Simulation summary

formula  system  theory  remark  C$_Q$(⁷⁵As) [MHz]  nuclear quadrupole coupling asymmetry η  spin density integrated over the atom's Voronoi cell [electrons]  s contribution to the site's PAW-sphere spin magnetisation [electrons]  spin-up minus spin-down p occupation in the atom's PAW sphere [electrons]  d contribution to the site's PAW-sphere spin magnetisation [electrons]
GaAs  complex formed by zinc substituting for gallium and the arsenic vacancy (ZnGa–VAs), charge -1, spin 1/2, about Cs symmetry, nucleus: As with 4 Ga at 2.44 to 2.49 Å, 2.49 Å from the atom with the most spin, mean of 2 alike  HSE06  this charge is never the stable one  25.3  0.41  0.060  0.006  0.023  0.002